First-principles data

- gas-phase reaction HfCl4 + SiF(OSiH3)3 → HfCl3F + SiCl(OSiH3)3, second reactant: a molecular model of a fluoride; surface modeled: silica: ωB97M-V//ωB97X-D3(BJ) (remark: not checked against measurements) reaction Gibbs free energy (T = 100 °C, p = 1 bar) 19.1 kJ mol⁻¹, reaction Gibbs free energy (T = 200 °C, p = 1 bar) 17.3 kJ mol⁻¹, reaction Gibbs free energy (T = 300 °C, p = 1 bar) 15.4 kJ mol⁻¹, reaction Gibbs free energy (T = 400 °C, p = 1 bar) 13.6 kJ mol⁻¹
- gas-phase reaction Hf(CH3O)3Cp + SiF(OH)(OSiH3)2 → Hf(OSiF(OSiH3)2)(CH3O)3 + CpH, second reactant: a molecular model of a silanol beside a fluoride; surface modeled: silica: ωB97M-V//ωB97X-D3(BJ) (remark: not checked against measurements) reaction Gibbs free energy (T = 100 °C, p = 1 bar) -6.9 kJ mol⁻¹, reaction Gibbs free energy (T = 200 °C, p = 1 bar) -3.1 kJ mol⁻¹, reaction Gibbs free energy (T = 300 °C, p = 1 bar) 0.7 kJ mol⁻¹, reaction Gibbs free energy (T = 400 °C, p = 1 bar) 4.4 kJ mol⁻¹